[DFT-PBEsol] WMo₁₁ (#71): density of states within about 0.4 eV of the Fermi level = 0.644 states/eV per atom
[MS0] Ni₂MnGa (100) surface (#139), 7.5 Å slab (remark: doubtful: it includes the strain energy of another functional's geometry): surface energy = 2.05 J/m2
[DFT-PBEsol] Ta₂BP (#194): lowest optical phonon at the zone centre (negative if imaginary) = 102.2 cm⁻¹
[DFT-HSE06] Pb₆Se₅Te (#12), neutral Se on the Pb site (site 1 of 2), 36-site supercell: computed widest gap near the Fermi level = 0.414 eV, computed gap between filled and empty levels = 0.000 eV
[HSEsol] Ti₄IrAu (110) surface (#123), 6.4 Å slab: density of states within about 0.2 eV of the Fermi level = 0.662 states/eV per atom
[DFT-HSE06] CsScMnBr6 (P312), (11-20) surface, 6.8 Å film: mean distance to the nearest neighbour = 2.621 Å, distance between the film's outermost nuclei = 6.968 Å, shortest distance between two atoms = 2.418 Å
[PET-MAD-S 1.6 (machine-learned potential)] MgZnO₂ (#21), Al at the Zn position (site 2 of 2), substitution level 1/12: substitution energy = -3.69 eV
[DFT-r2SCAN] Pb₃Sn₂SeTe₄ (100) surface (#139), 6.7 Å slab: work function = 4.28 eV
[DFT (LDA)] Ni₅Ga₂Sb (100) surface (#139), 5.6 Å slab: computed band gap = 0.00 eV
[DFT-r2SCAN] SrCa6Mg2 (P4/mmm): density of states within about 0.4 eV of the Fermi level = 1.012 states/eV per atom
[DFT-HSE06] Hf2ZrIrN (Cmcm), (110) surface, 9.3 Å film (remark: doubtful: it includes the strain energy of another functional's geometry): surface energy = 2.28 J/m2
[PET-MAD-S 1.6 (machine-learned potential)] Sn₃Ge₃Si₂ (#6), In at the Sn position (next to 3 Ge and 1 Sn), substitution level 1/12: substitution energy = 0.01 eV
[N12] YTaN₂ (101̄0) surface (#166), 3.7 Å slab (remark: doubtful): density of states within about 0.2 eV of the Fermi level = 0.390 states/eV per atom
[LC-ωPBE] HfSnPt₂S₈ (#1): computed widest gap near the Fermi level = 6.105 eV, computed gap between filled and empty levels = 6.105 eV
[DFT-HSE06] Ga₄Al₂P₃Sb₃ (#8): computed widest gap near the Fermi level = 1.237 eV, computed gap between filled and empty levels = 1.237 eV
[r2SCAN+rVV10] iron monosilicide (FeSi) (#221), (110) surface plane, 9.7 Å slab: work function = 5.05 eV
[DFT-r2SCAN] Mg2InCr3S8 (R-3m) (remark: not the ground state): lattice constant a = 7.270 Å, lattice constant c = 18.12 Å
[DFT-r2SCAN] Ga₂AlBAs₄ (#111), Be at the Al position, substitution level 1/8: computed widest gap near the Fermi level = 0.789 eV, computed gap between filled and empty levels = 0.000 eV
[PET-MAD-S 1.6+D3(BJ) (machine-learned potential)] Cs₃RbK₂Sb₂ (#156): lowest optical phonon at the zone centre (negative if imaginary) = 32.63 cm⁻¹
[DFT-r2SCAN] Cd₄HgSeTe₄ (010) surface (#8), 9.1 Å slab: electron affinity = 3.93 eV
[DFT-HSE06] YAM (Y₄Al₂O₉) (#14), neutral Al vacancy defect (site 2 of 2), 60-site supercell: computed widest gap near the Fermi level = 2.852 eV, computed gap between filled and empty levels = 2.361 eV, net spin moment of the cell = 3 μB, largest spin moment on one atom = 0.850 μB
[r2SCAN+SOC] AgCu₂I₄ (#82), Te at the I position, substitution level 1/20: density of states within about 0.4 eV of the Fermi level = 0.678 states/eV per atom
[DFT-PBEsol] MnFe₂Co₃ (010) surface (#65), 8.0 Å slab: surface energy = 2.62 J/m2
[DFT-PBEsol] ScCu₉In₂ (#12), neutral H interstitial, 36-site supercell, all Δμ = 0 relative to the elemental phases: formation energy = 0.03 eV